Computed values

## nickel (001) bonded to Si-terminated A15-type trimolybdenum silicide (110)
r²SCAN+rVV10 results
interface spacing: 1.56 Å